We ran PBE0-D3(BJ)//ωB97X-D3(BJ) on gaseous GaH2(NEtMe) (name: (ethylmethylamido)dihydridogallium) (remark: not checked against measurements; the ion is at best metastable) and found that its adiabatic electron affinity Eea is 0.04 eV and its vertical electron detachment energy of the anion is 0.77 eV.
When gaseous TiF4(NMe3)⁻ (doublet, anion of: tetrafluoro(trimethylamine)titanium) is calculated with ωB97X-D3(BJ), the zero-point energy is 3.559 eV.
We ran DLPNO-CCSD(T)/CBS//B3LYP-D4 plus ωB97M-V/SMD solvation on aqueous-phase oxidation of the silicon–hydrogen bond in SiH3-H by peroxyacetic acid (+3 explicit H2O, 1 M etchant, 1-step oxidation) (remark: this method missed its lab check) and found that its Gibbs energy change ΔG for forming the prereaction complex from the separated reactants at 25 °C is 23.7 kJ/mol, its Gibbs energy of the transition state relative to the separated reactants (Si-O forms, H-O forms, Si-H breaks, O-O breaks and H transfer, 25 °C) is 135.6 kJ/mol and its relative Gibbs energy of the post-reaction complex (25 °C, separated reactants as zero) is -407.2 kJ/mol.
We ran HSE06 hybrid DFT on vacancy-assisted diffusion of substitutional Sb on Si sites in 4H-SiC [P63mc] (path: the lowest for long-range travel within one plane, charge +1) (remark: not checked against measurements) and found that its migration energy barrier is 6.51 eV.
We ran r2SCAN-D4//ωB97X-D3(BJ) on the reaction As(O)H2(g) + e⁻ → AsH2⁺(g) + O⁻(g) + e⁻ (remark: not checked against measurements) and found that its minimum energy thermochemically required for the reaction at 0 K is 11.66 eV.
We ran ωB97M-V/C-PCM//B3LYP-D4 on H3O⁺-assisted hydrolysis of Si(OH)3–OSiF3 (a cluster mimicking SiO2) at the Si–O bond in water (3 additional explicit water molecules, 1 M etchant, associative mechanism) (remark: this method missed its lab check; the change with temperature is unreliable; probably too high, as the hydronium must stay beside the bond) and found that its log10 of the Eyring rate constant per bond (s⁻¹) at 80 °C and 1 M etchant is -1.2 and its log10 of the Eyring rate constant per bond (s⁻¹) at 160 °C and 1 M etchant is -0.3.
We ran r2SCAN with HSE06 band edges on interstitial W in wurtzite AlN [P63mc] (remark: a lower state may be missing; the guest may have taken a host atom's site; a further charge may be stable) and found that its upper limit of the stable charge-state range is 5 e.
We ran r2SCAN-D4//ωB97X-D3(BJ) on I atom elimination from CaI2 upon gas-phase electron capture to leave the CaI⁻ anion (remark: not checked against measurements) and found that its minimum energy thermochemically required for the reaction at 0 K is 2.57 eV.